HSE06+D3 run on CaBiSe2F in P4/nmm finished: E_form = -1.9 eV per atom
r2SCAN run on cation-ordered rock-salt Li₃NbO₄ (100) finished: VBM depth below vacuum = 6.2 eV
DD-RSH-CAM with spin-orbit coupling run on Cu₆Zn₃Sn₃Se₄S₈ in Cm finished: computed Eg = 1.2 eV
HSE06 run on β-Hf₂O(PO₄)₂ finished: computed Eg = 6.7 eV
HSE06 with spin-orbit coupling where it matters, at 300 K run on AlN in F-43m, carriers: electrons finished: electron density-of-states effective mass (HSE06) = 0.77 m₀
r2SCAN run on WMoC₂ (202̄1) in P6̄m2 finished: surface energy per unit area = 3.7 J/m^2
the study of a defect (r2SCAN+rVV10, against HSE06's band edges) run on AsS in Pbcn, F in an interstitial position (Fᵢ) finished: ΔHf of the defect at EF = E_VBM + Eg/2 in its most favorable growth limit = 1.32 eV, energy to form the interstitial from its elemental reservoir at a mid-gap Fermi level = -1.74 eV
r2SCAN run on SrPrCu₂Ge₂ in P3̄m1 finished: compression modulus = 71 GPa
r2SCAN run on Sc₂InSe₄ in C2/m finished: G-modulus = 21 GPa, E-modulus = 55 GPa
r2SCAN+rVV10 run on PN₅S₃F₂ (415̄0) in R3m finished: surface energy per unit area = 0.1 J/m^2
derived from HSE06, and from the study of doping limits (r2SCAN, against HSE06's band edges) run on orthorhombic Sr₂Si finished: energy difference between the n-type and p-type doping limits = 1.54 eV
r2SCAN run on Ti3Nb3N in Fd-3m finished: G-modulus = 54 GPa, E-modulus = 145 GPa
r2SCAN run on Ti₃Mo₃B₄ (120) in Amm2 finished: electron work function = 4.5 eV
r2SCAN run on Sr₈Bi₅I in I4̄ finished: atomic volume = 38 Å³ per atom
r2SCAN run on WPt in P4/mmm finished: magnetization M = 0.0 μB/atom
r2SCAN run on Pd5TlS in P4/mmm finished: atomic volume = 16 Å³ per atom
r2SCAN run on Zr₂GeTe in R3m finished: G-modulus = 59 GPa, E-modulus = 148 GPa
r2SCAN run on CsSrP in P4/nmm finished: E_form = -0.9 eV per atom
r2SCAN run on Sc₈Te (100) in I4/mmm finished: surface energy per unit area = 1.0 J/m^2
r2SCAN+rVV10 run on CsK₂PdF₅ in P4/mbm finished: E_form = -2.6 eV per atom
r2SCAN run on Ni₃Pt₄Ga in I4/mmm finished: r.m.s. velocity on the Fermi surface = 3.94 10⁵ m/s, intraband plasma frequency for a-axis polarisation = 4.83 eV, ħω_p,b = 4.83 eV, plasma energy along the c direction = 4.21 eV
r2SCAN run on Mn2GaAl in Pmmm finished: atomic volume = 14 Å³ per atom
r2SCAN run on ThNiAl in P-62m finished: net transport spin polarization along the majority-spin direction = 0.00 %, ωp,min over all directions = 2.18 eV, plasma frequency maximized over polarization directions = 3.44 eV, resistivity scaling figure of merit ρ0 × λ = 28.4 10⁻¹⁶ Ω m², resistivity times electron mean free path along the axis where the product is smallest = 16.0 10⁻¹⁶ Ω m², ρλ along the worst axis = 46.4 10⁻¹⁶ Ω m²
r2SCAN run on RhPd₇ in R3̄m finished: computed Eg = 0.0 eV